Q: What does r²SCAN+rVV10 give for ordered Rb0.5Li0.5Cl (space group Cmcm, No. 63)?
A: The volumetric mass density is 2.60 g/cc, the energy relative to competing phases is -2 meV/atom and the atomisation energy per atom is 3.48 eV atom⁻¹.

Q: What does r²SCAN+rVV10 give for Bi2GeTeSe3 (space group R3m, No. 160)?
A: The volumetric mass density is 7.17 g/cc, the energy relative to competing phases is 44 meV/atom and the atomisation energy per atom is 3.13 eV atom⁻¹.

Q: What does r²SCAN+rVV10 give for NaPbBi (space group P-6m2, No. 187)?
A: The volumetric mass density is 8.14 g/cc, the atomisation energy per atom is 2.31 eV atom⁻¹ and the total density of states (TDOS) at E_F is 0.712 per eV per atom.

Task: estimate the r²SCAN+rVV10 result for Sn2GeSe3 (space group P3m1, No. 156).
Answer: volumetric mass density 5.91 g/cc, energy relative to competing phases 58 meV/atom and atomisation energy per atom 3.52 eV atom⁻¹

Task: estimate the DFT (r2SCAN) result for Pd2PtCdTl2 (space group Cmmm).
Answer: volumetric mass density 12.09 g/cc, atomisation energy per atom 3.45 eV atom⁻¹ and total density of states (TDOS) at E_F 0.33 per eV per atom

Task: estimate the DFT (r2SCAN) result for Tm2Ag4Zn3 (space group Fmmm, No. 69).
Answer: volumetric mass density 9.89 g/cc, energy relative to competing phases -29 meV/atom and total density of states (TDOS) at E_F 0.48 per eV per atom

Q: What does DFT (r2SCAN) give for Ca2Rh3P (space group R-3m, No. 166)?
A: The volumetric mass density is 6.96 g/cc, the atomisation energy per atom is 4.77 eV atom⁻¹ and the total density of states (TDOS) at E_F is 0.48 per eV per atom.

Task: estimate the DFT (r2SCAN) result for Zn3RuS8 (space group R-3, No. 148).
Answer: volumetric mass density 4.55 g/cc and atomisation energy per atom 3.38 eV atom⁻¹

Task: estimate the DFT (r2SCAN) result for UO2(SO4) (space group P42/m).
Answer: volumetric mass density 4.78 g/cc and energy relative to competing phases 34 meV/atom
Experimentally, UO2(SO4) (phase not stated) has a density of 5.24 g/cm³.

Task: estimate the DFT (r2SCAN) result for CaTa2(BO3)4 (space group P-1, No. 2).
Answer: volumetric mass density 4.80 g/cc, energy relative to competing phases 73 meV/atom and atomisation energy per atom 6.91 eV atom⁻¹

Task: estimate the r²SCAN+rVV10 result for CaCu5-type LaCu5 (space group P6/mmm, No. 191).
Answer: volumetric mass density 8.25 g/cc, energy relative to competing phases -15 meV/atom, atomisation energy per atom 4.28 eV atom⁻¹ and total density of states (TDOS) at E_F 0.60 per eV per atom

Q: What does r²SCAN+rVV10 give for TlInSe2 (thallium indium diselenide) (space group P63/mmc, No. 194)?
A: The volumetric mass density is 7.41 g/cc and the atomisation energy per atom is 3.24 eV atom⁻¹.
Measurements on TlInSe2 (tetragonal, I4/mcm) find a density of 7.18 g/cm³ (single crystal, 293 K).

Task: estimate the DFT-PBEsol result for ScMoGe (space group P4/nmm, No. 129).
Answer: volumetric mass density 6.85 g/cc and total density of states (TDOS) at E_F 0.69 per eV per atom

Q: What does DFT (r2SCAN) give for scheelite-type YAsO4 (space group I41/a)?
A: The volumetric mass density is 5.41 g/cc, the energy relative to competing phases is 7 meV/atom and the atomisation energy per atom is 5.67 eV atom⁻¹.
As measured, YAsO4 (chernovite, I41/amd) has a density of 4.866 g/cm³ (single crystal, calculated from X-ray cell).

Task: estimate the DFT (r2SCAN) result for TlSe (space group Pm-3m).
Answer: volumetric mass density 9.13 g/cc, energy relative to competing phases 248 meV/atom, atomisation energy per atom 2.43 eV atom⁻¹ and total density of states (TDOS) at E_F 0.96 per eV per atom
Experimentally, TlSe (tetragonal, I4/mcm) has a density of 8.15 g/cm³.

Task: estimate the r²SCAN+rVV10 result for Rb3Pd2H5 (space group Immm, No. 71).
Answer: volumetric mass density 4.59 g/cc, energy relative to competing phases 67 meV/atom, atomisation energy per atom 2.55 eV atom⁻¹ and total density of states (TDOS) at E_F 0.25 per eV per atom